compound	case	functional	remark	average length of the stretching bonds [Å]	Cartesian harmonic force constant k coupling the two atoms along their bond [eV/Å²]	portion of the band attributable to the stated motion [%]
hydroxylated α-cristobalite SiO2(101) (single silanols, 4.9 OH/nm²)	band of the C-C stretch of CH2 bonded to C and N (2 modes per cell) at the reacting site after the step O-H* + SiMe3(NC4H8) → O-SiMe2(NC4H8)* + CH4, 1.6 nm² cell	r2SCAN+rVV10	the product may have lower forms	1.534	16.2	20